crystal  symmetry  system  functional  result
tetragonal MoSi  P4/nmm, no. 129  (110)-oriented surface, slab: large  learned potential, on a structure that it relaxed and DFT didn't  C adsorption energy from a machine-learned potential (geometry optimized with that potential, not DFT) 1.67 eV; O adsorption energy from a machine-learned potential (geometry optimized with that potential, not DFT) -0.79 eV; ΔE_C* − ΔE_O* (ML potential, geometry relaxed by the same potential and not by DFT) 2.46 eV
trigonal In13Cd2Ag3Ni6  P3m1, no. 156  (0001)-oriented surface, slab: large  learned potential, on a structure that it relaxed and DFT didn't  C adsorption energy from a machine-learned potential (geometry optimized with that potential, not DFT) 4.46 eV; MLIP adsorption energy of CH3 at the MLIP-relaxed geometry, without DFT relaxation 0.64 eV; adsorption energy difference (C minus CH3) from a machine-learning interatomic potential at its own optimized geometry without DFT reoptimization 3.82 eV